First-principles data

| Formula | Symmetry | System | Theory | Median free path (heat carriers) [nm] | Median speed (heat carriers) [km/s] | Median lifetime (heat carriers) [ps] |
|---|---|---|---|---|---|---|
| orthorhombic AgGaS2 | - | at T = 300 K | DFT-r2SCAN | 30 | 1.8 | 16 |
| monoclinic K2Na2CeO4 | No. 12 | at T = 300 K | DFT-r2SCAN | 29 | 2.9 | 9.0 |
| monoclinic SiSeS | No. 14 | at T = 600 K | r2SCAN+rVV10 | 8.8 | 1.9 | 4.6 |
| rhombohedral GdZnPO | No. 166 | at T = 600 K | DFT-r2SCAN | 31 | 2.6 | 13 |
| Hf3Ge | P42/n | at 300 K | DFT-r2SCAN | 31 | 2.0 | 15 |
| Ru2Al3 | I4/mmm | at 600 K | DFT-r2SCAN | 21 | 3.7 | 4.9 |
| monoclinic TlCrP2O7 | No. 14 | at T = 300 K | r2SCAN+U | 2.8 | 1.7 | 1.5 |
| monoclinic Sc2S3 | No. 15 | at T = 600 K | DFT-r2SCAN | 19 | 3.3 | 4.9 |